DFT results

1. Br<sub>6</sub>MgSn [R-3, no. 148], (0001) plane strained biaxially by +1.5%: HISS+SOC volume 29 Å³ per atom
2. Al<sub>4</sub>CaIrSi<sub>2</sub> [P4/mmm, no. 123]: HISS+SOC volume 18 Å³ per atom